First-principles data

[GAM] LiRuIn2 [Fm-3m] (remark: without LO-TO splitting): highest zone-center phonon frequency = 376 cm-1
[DFT-r2SCAN] Cs2PtCl2Br2 [Pmm2], (001) plane strained biaxially by -2%: longest distance from Cs to its first shell of neighbours = 3.691 Å, strain normal to the (001) plane = 1.481 %
[DFT-r2SCAN] KAlTe2 [C2] (remark: without LO-TO splitting): highest zone-center phonon frequency = 370 cm-1
[DFT-PBEsol] PtCoO2 delafossite, at 10 GPa: density of states within about 0.2 eV of the Fermi level = 0.156 states/eV per atom, mean Fermi velocity = 6.639 10⁵ m/s
[DFT-r2SCAN] FePb [P6/mmm]: density = 10.61 g/cm³, mean distance to the nearest neighbour = 2.780 Å, lattice constant a = 5.494 Å, lattice constant c = 4.726 Å, mean distance from the Pb site to its 6 nearest neighbours = 2.813 Å
[DFT-r2SCAN] ZrTiSi2 [Pmn21]: lattice constant a = 3.716 Å, lattice constant b = 6.750 Å, lattice constant c = 5.172 Å, density = 4.998 g/cm³, mean distance to the nearest neighbour = 2.534 Å
[PET-OMAD-S (machine-learned potential)] PdSnS2 [R-3m]: shear modulus (Hill average) = 34.92 GPa, Young's modulus (Hill average) = 93.56 GPa, elastic constant C11 = 140.7 GPa, elastic constant C12 = 77.01 GPa, elastic constant C13 = 78.74 GPa, elastic constant C33 = 124.8 GPa
[DFT-HSE06] MnCo2Pb3 [Cmmm]: lowest optical phonon at the zone centre (negative if imaginary) = 50.33 cm⁻¹